Q: What does r²SCAN give for CoRu<sub>7</sub> (space group No. 187)?
A: The average Bader charge of Co is 0.19 e and the average Bader charge of Ru is -0.03 e.

Q: What does r²SCAN give for Ca3In2Ga9 (space group Immm)?
A: The average Bader charge of Ca is 1.37 e, the average Bader charge of In is -0.14 e and the average Bader charge of Ga is -0.42 e.

Q: What does r²SCAN give for ScTi<sub>4</sub>Se<sub>8</sub> (space group No. 5)?
A: The average Bader charge of Sc is 1.78 e, the average Bader charge of Ti is 1.64 e and the average Bader charge of Se is -1.04 e.

Task: estimate the r²SCAN result for Li2P3 (space group C2/m).
Answer: average Bader charge of Li 0.87 e and average Bader charge of P -0.58 e

Q: What does r²SCAN+rVV10 give for C<sub>9</sub>H<sub>14</sub>N<sub>2</sub>O<sub>7</sub> (space group No. 4)?
A: The average Bader charge of C is 0.68 e, the average Bader charge of H is 0.35 e, the average Bader charge of O is -1.20 e and the average Bader charge of N is -1.32 e.

Task: estimate the r²SCAN result for Ti<sub>2</sub>FeNiPt<sub>2</sub>Al<sub>2</sub> (space group No. 115).
Answer: average Bader charge of Ti 1.49 e, average Bader charge of Fe -0.55 e, average Bader charge of Ni -0.78 e, average Bader charge of Pt -2.63 e and average Bader charge of Al 1.80 e

Task: estimate the r²SCAN+rVV10 result for CsYP₂Se₅S₂ (space group C2).
Answer: average Bader charge of Cs 0.84 e, average Bader charge of Y 1.98 e, average Bader charge of P 0.85 e, average Bader charge of Se -0.54 e and average Bader charge of S -0.92 e

Task: estimate the r²SCAN+rVV10 result for Sr<sub>3</sub>O(OH)<sub>4</sub> (space group No. 164).
Answer: average Bader charge of Sr 1.61 e, average Bader charge of O -1.40 e and average Bader charge of H 0.54 e